Y$_6$TeSe$_3$S$_2$ (C2/m) by DFT (r2SCAN) => ε$_2$^inter(0.5 eV) 67, ε$_2$^inter(0.75 eV) 32, ε$_2$^inter(1 eV) 24, ε$_2$^inter(1.25 eV) 16, ε$_2$^inter(1.5 eV) 8.7, ε$_2$^inter(2 eV) 5.0
Cu$_{11}$Sb$_3$ (Amm2) by DFT (r2SCAN) => ΔE$_f$ 0.09 eV atom⁻¹